crystal	case	functional	remark	energy of the transition state less that on the clean surface, both relative to the gas [eV]
reaction Rh(cod)(Cp)* → Rh(Cp)* + cod* on Rh(111) precovered with 1.3 (Cp) per nm²	1.57 nm² cell, cod: 1,5-cyclooctadiene	r²SCAN+rVV10//rev-vdW-DF2	the same calculation in rev-vdW-DF2 missed its lab check on clean surfaces' barriers; the energy of spin polarization is rev-vdW-DF2's; DFT didn't follow the whole path; the slab's lower magnetic state isn't used; the clean surface's value is doubtful	0.32
the reaction IrCl3* + Si* → IrCl2* + SiCl* on Ir(111) precovered with 7.8 Si per nm²	1.03 nm² cell	rev-vdW-DF2	this method missed its lab check on clean surfaces' barriers; only an estimate, as no saddle converged; the clean surface's value is doubtful; the top lies below the separated reactants or products	0.33
reaction Mo((CH₃)₃CN)2(N(CH₃)₂)2* → Mo((CH₃)₃CN)(N(CH₃)₂)2* + (CH₃)₃CN* on Mo(110) precovered with 9.1 CO per nm²	1.75 nm² cell	r²SCAN+rVV10//rev-vdW-DF2	the same calculation in rev-vdW-DF2 missed its lab check on clean surfaces' barriers; the barrier may be far too high, as the path may not begin at the reactant's lowest pose; the layer rearranges into a higher form than its reference, and a lower one may exist; only an estimate, as no saddle converged; it binds differently on the clean surface	6.27
the reaction Ru(PhEt)(chd)* → Ru(PhEt)* + chd* on Ru(0001) precovered with 0.6 PhEt per nm²	1.59 nm² cell, PhEt: ethylbenzene, chd: 1,3-cyclohexadiene	rev-vdW-DF2	this method missed its lab check on clean surfaces' barriers; the barrier may be too high, as the path starts above the reactants' lowest state; the clean surface's value is doubtful; further bonds break past the saddle; it binds differently on the clean surface	2.57